* (100) orthorhombic ThTaN3 surface in Pnma: r²SCAN VBM depth below vacuum 4.86 eV